MoSe2Te2W [P3m1, trigonal], (0001) in-plane biaxial strain of -0.5%; optB88-vdW; volume: 23.8 Å³/atom
Ni2O5Sr3 [Immm, orthorhombic], (100) in-plane biaxial strain of -1.2%; PBE; volume: 13.7 Å³/atom
LaScTe3 [P3m1, trigonal]; PBE+D3(BJ) (remark: doubtful); hole mass (harmonic mean over directions): 0.842 m_e
CuNb2Pt [P4/mmm, tetragonal]; SevenNet-l3i5 (machine-learned potential); formation energy: -0.21 eV/atom
elpasolite Br6Cs2LaLi; RPBE; volume: 40.4 Å³/atom
GaP; PBEsol; Poisson's ratio (Hill average): 0.245; Vickers hardness (empirical estimate): 7.997 GPa; longitudinal speed of sound in a polycrystal: 6.141 km/s; transverse speed of sound in a polycrystal: 3.567 km/s; elastic Debye temperature: 433.5 K [experimental value: Poisson's ratio 0.307 (zincblende), Knoop hardness 964 kgf/mm², or 9.45 GPa (zincblende), longitudinal speed of sound 6.32 km/s (298 K), transverse speed of sound 3.75 km/s, Debye temperature 460 K (cubic)]
ordered In0.6Ga0.4As [I-4m2, tetragonal], (100) in-plane biaxial strain of -1%; GFN1-xTB (tight binding); volume: 25.4 Å³/atom
Ga3InSSe3 [P3m1, trigonal], at p = 4.5 GPa; GW (G0W0@PBEsol); calculated band gap: 1.34 eV